DFT results

Q: What does MACE-MPA-0 (machine-learned potential) give for Fe$_{2}$PtNi (space group #10)?
A: The bulk modulus B$_{0}$ is 200 GPa.

Task: estimate the DFT (PBEsol) result for IrSbSe (space group #29) (cell parameters taken from IrSbS).
Answer: lowest optical phonon frequency at Γ (imaginary shown as negative) 102.8 cm^-1

Q: What does GLLB-SC give for a sheet of SnBiSbTe4 (+1.5% biaxial strain in its plane)?
A: The direction-averaged hole mass m$_{h}$ (harmonic mean) is 0.764 m0.

Task: estimate the PET-OMat-S (machine-learned potential) result for MoHf$_{2}$C$_{3}$ (space group #186).
Answer: elastic stiffness c44 58.76 GPa

Task: estimate the DFT (PBE) result for a two-dimensional crystal of BiGeSbTe4 (ε_biax = -1% in plane).
Answer: lowest optical phonon frequency at Γ (imaginary shown as negative) 27.32 cm^-1

Task: estimate the DFT (PBEsol) result for a sheet of ZrSnTe$_{4}$.
Answer: work function φ 5.24 eV

Q: What does SevenNet-l3i5 (machine-learned potential) give for Co$_{3}$PtSi$_{8}$ (space group #65) (remark: without LO-TO splitting)?
A: The highest-frequency Γ mode without LO–TO splitting is 373 cm^-1.

Task: estimate the DFT (PBEsol) result for a sheet of CdSn$_{3}$O$_{4}$ (uniaxial ΔL/L$_{0}$ = +1% along the in-plane direction orthogonal to a shortest lattice vector) (remark: doubtful).
Answer: ionisation energy 4.51 eV